DFT results

DFT (r2SCAN) gives BaSn2 in P-3m1, no. 164 a formation energy of -0.70 eV per atom. r2SCAN+U gives ZnNi4O5 in R3m, no. 160 a formation energy of -1.26 eV per atom. r2SCAN+rVV10 predicts that Tl5S2Br in P3m1, no. 156 has a formation energy of -0.50 eV per atom. DFT (PBE) predicts that NaUN2 in I41/amd, no. 141 has a formation energy of -0.97 eV per atom. As measured, VBr3 (R-3) has a formation enthalpy of -433.5 kJ/mol (298 K). r2SCAN+rVV10 predicts that VBr3 in P63/mcm, no. 193 has a formation energy of -1.13 eV per atom. DFT (r2SCAN) predicts that Sr2NH in R-3m, no. 166 has a formation energy of -0.77 eV per atom. r2SCAN+rVV10 gives CsMnIO6 in P312, no. 149 a formation energy of -1.29 eV per atom. DFT (r2SCAN) predicts that Na2W3O10 in I4/mmm, no. 139 has a formation energy of -2.27 eV per atom. DFT (r2SCAN) predicts that K4AuTlSn3 in Cc, no. 9 has a formation energy of -0.31 eV per atom. DFT (r2SCAN) gives Sc2CuSi2 in C2/m a formation energy of -0.74 eV per atom. DFT (r2SCAN) gives NbAu2 in P6/mmm, no. 191 a formation energy of -0.17 eV per atom. Measurements on HfO2 (monoclinic, P21/c) find a formation enthalpy of -1113 kJ/mol (298 K). DFT (r2SCAN) gives anatase HfO2 a formation energy of -3.77 eV per atom. DFT (PBE) predicts that PdZn in P213 has a formation energy of -0.47 eV per atom. r2SCAN+rVV10 predicts that K2OsO2(OH)4 in I4mm, no. 107 has a formation energy of -1.26 eV per atom. Experiment gives UAs2 (P4/nmm) a formation enthalpy of -251 kJ/mol (298 K). DFT (PBE) gives UAs2 in Fm-3m, no. 225 a formation energy of -0.35 eV per atom. DFT (r2SCAN) predicts that Eu2Cu6P5 in I4/mmm, no. 139 has a formation energy of -0.59 eV per atom. DFT (r2SCAN) gives MgTa2S6 in C2/m a formation energy of -1.13 eV per atom. DFT (r2SCAN) predicts that YbScNiSi2 in C2/m, no. 12 has a formation energy of -0.79 eV per atom. DFT (PBE) predicts that BaZr(BO3)2 in R-3, no. 148 has a formation energy of -2.94 eV per atom. DFT (r2SCAN) predicts that MoPd2 in Immm has a formation energy of -0.08 eV per atom. DFT (r2SCAN) gives MnBe2 in Fd-3m, no. 227 (spin-paired calculation) a formation energy of -0.09 eV per atom. DFT (r2SCAN) gives Ba6Zn5Ga5Si2 in P-6m2 a formation energy of -0.41 eV per atom. DFT (PBE) predicts that LaHTe in P-6m2 has a formation energy of -1.28 eV per atom. DFT (r2SCAN) predicts that ThPtP in P-6m2, no. 187 has a formation energy of -1.49 eV per atom.